{"formula": "pair of bare Ru(0001) and, as its reference, amorphous SiO2 with 4.1 OH/nm²", "case": "initial uptake of (ethylcyclopentadienyl)(pyrrolyl)ruthenium with no inhibitor, at 10 Pa precursor", "xc": "transition-state theory on rev-vdW-DF2//r2SCAN+rVV10 (no better than guessing on published processes)", "remark": "this method missed its lab check on sticking probabilities; first steps on ideal surfaces, not a film's selectivity; one patch of a glass that a learned potential made; the slab has a lower form; this approach missed its lab check on selectivity; uptake on Ru(0001) may be too high; uptake on SiO2 is rough", "log10 of the uptake selectivity for Ru(0001) over SiO2 (ratio of rates) at 250 °C": 5.6, "log10 of the uptake selectivity for Ru(0001) over SiO2 (ratio of rates) at 350 °C": 4.8}